Computed values

chalcopyrite CuGaTe2 in I-42d, temperature: 600, bands: hse06, carriers: holes, doping: 19 by AMSET without the carriers' screening of phonons (r2SCAN's bands fitted to HSE06's, with spin-orbit coupling) => Seebeck coefficient calculated with AMSET at 600 K and a hole concentration of 10¹⁹ cm⁻³ 346 μV/K, maximum p-type power factor at 600 K from AMSET 29.3 μW/(cm K²), AMSET best-axis power factor S²σ at optimal hole doping at 600 K 30.2 μW/(cm K²), p-type power factor anisotropy at 600 K (AMSET, best-axis peak over worst-axis value at the same doping) 1.1, peak p-type ZT at 600 K with an assumed lattice thermal conductivity 0.97
PbSb2Te4 in R-3m by AMSET without the carriers' screening of phonons (r2SCAN's bands fitted to HSE06's, with spin-orbit coupling) => Seebeck coefficient calculated with AMSET at 600 K and a hole concentration of 10¹⁹ cm⁻³ 259 μV/K, intrinsic hole–polar-phonon scattering rate at 600 K 64.0 per ps